DFT results

Formula & Theory & Remark & Result \\
\hline
Pnma CaZrO3(010) on Im-3m Fe(100) & r2SCAN+rVV10 & it rests on a soft mode; this method missed its lab check & static permittivity of the film along the normal 47.1 \\
CoSi on GaN(0001) & r²SCAN & - & interface energy 1.91 J/m² \\
Amm2 BaTiO₃(010)/Fm-3m PbF₂(110) interface & r2SCAN+rVV10 & - & work of separation 1.23 J/m²; shortest distance across 2.12 Å; interface dipole 1.14 eV \\
F-43m GaP(110)/F-43m SiGe(110) heterojunction & r2SCAN+rVV10 with HSE06 band edges & not checked against measurements & valence offset (film less substrate) -0.82 eV; conduction offset (film less substrate) 0.38 eV \\
a-Mg₀.₇Hf₀.₃O₁.₃ on top of Si & r2SCAN with hybrid band edges & a learned potential made the glass; this method failed its lab check & electron barrier 1.671 eV; hole barrier 3.21 eV \\
AlNi/a-SiO₂ stack & r2SCAN with HSE06 band edges & a learned potential made the glass; doubtful & hole barrier 5.121 eV \\
Na₂O(111) (antifluorite structure) covered by Ag(001) & r2SCAN+rVV10 & - & spacing 2.79 Å \\
I4/mcm Mo2B(001) on F-43m GaP(100) & r2SCAN+rVV10 & this method failed a lab check: work of separation & work of separation 3.73 J/m² \\